Formula; Space group; Method; Electron effective mass m* [m0]
Y2InGaC2O2; P3m1; r2SCAN; 0.65